[TASK on r2SCAN geometries] BAs (space group F-43m) doped with Si to 2.3×10²¹ cm⁻³ (6.25% substitution of B), periodic array of neutral dopants, at the undoped r2SCAN lattice, no spin-orbit coupling (remark: the same calculation in HSE06 missed its lab check): calculated Eg(doped) − Eg(undoped), taken between host-like band edges = -0.130 eV
[r2SCAN on r2SCAN+rVV10 geometries] 2H-MoSe₂ (P63/mmc) with 6.25% of the Se atoms replaced by Cl (2.0×10²¹ cm⁻³), bulk layered crystal, periodic array of neutral dopants, at the undoped r2SCAN+rVV10 lattice, site symmetry 3m, no spin-orbit coupling (remark: the same calculation in HSE06 missed its lab check; another form is close in energy, and other methods may prefer it): calculated Eg(doped) − Eg(undoped), taken between host-like band edges = -0.008 eV
[LAK on r2SCAN geometries] InGaZnO4 (R3m) with Ge on 4% of the Zn sites (4.9×10²⁰ cm⁻³), crystal with Ga and Zn in separate layers, periodic array of neutral dopants, at the undoped r2SCAN lattice, no spin-orbit coupling (remark: the same calculation in HSE06 missed its lab check): calculated Eg(doped) − Eg(undoped), taken between host-like band edges = -0.045 eV
[DFT-r2SCAN] GaP (F-43m) with Ge on 6.25% of the P sites (1.5×10²¹ cm⁻³), periodic array of neutral dopants, at the undoped r2SCAN lattice, no spin-orbit coupling (remark: the same calculation in HSE06 missed its lab check): calculated Eg(doped) − Eg(undoped), taken between host-like band edges = -0.221 eV
[LAK on r2SCAN geometries] anatase TiO₂ (I41/amd) with Cl at 3.12% of the O positions and a dopant density of 1.8 × 10²¹ /cm³, periodic array of neutral dopants, at the undoped r2SCAN lattice, site symmetry m, no spin-orbit coupling (remark: the same calculation in HSE06 missed its lab check): calculated Eg(doped) − Eg(undoped), taken between host-like band edges = 0.197 eV
[TASK on r2SCAN geometries] InSb (F-43m) with C replacing 6.25% of the Sb atoms (9.0×10²⁰ cm⁻³), periodic array of neutral dopants, at the undoped r2SCAN+rVV10 lattice, no spin-orbit coupling (remark: the same calculation in HSE06 missed its lab check): calculated Eg(doped) − Eg(undoped), taken between host-like band edges = -0.377 eV
[LAK on r2SCAN geometries] ZnO (P63mc) with Bi on 6.25% of the Zn sites (2.6×10²¹ cm⁻³), periodic array of neutral dopants, at the undoped r2SCAN lattice, no spin-orbit coupling (remark: the same calculation in HSE06 missed its lab check): calculated Eg(doped) − Eg(undoped), taken between host-like band edges = 0.588 eV
[HSE06 on r2SCAN geometries] α-phase Ga₂O₃ (space group R-3c) with 6.25% of the Ga atoms replaced by Ti (2.6×10²¹ cm⁻³), periodic array of neutral dopants, at the undoped r2SCAN lattice, site symmetry 1, no spin-orbit coupling (remark: not checked against measurements; another form is close in energy, and other methods may prefer it; other states lie between the host-like edges): calculated Eg(doped) − Eg(undoped), taken between host-like band edges = 0.258 eV, calculated E_LUMO − E_HOMO of the doped cell over the sampled k-points = 1.578 eV